With DFT-r2SCAN, we obtain for an O atom (bonded to 1 In and 3 Zn; 3.04 Å from the defect) at interstitial H (charge +1; as a hydroxyl; nearest metals Zn at 2.2 Å, In at 2.5 Å, In at 2.7 Å, Zn at 2.8 Å and Zn at 2.9 Å) in amorphous In-Zn oxide (In:Zn = 1:2) (remark: not checked against measurements; a learned potential made the glass; without the cell's charged background, about 0.2 eV higher per unit of positive charge; with the core hole its sign may differ) an initial-state ΔBE(O 1s) vs. the O mean in the defect-free film of 0.19 eV and an initial-state ΔBE(O 1s) vs. the same atom without the defect of -0.26 eV.